Simulation summary

Ti6AgSb2 (#189) by LAK → volume 19.0 Å³ per atom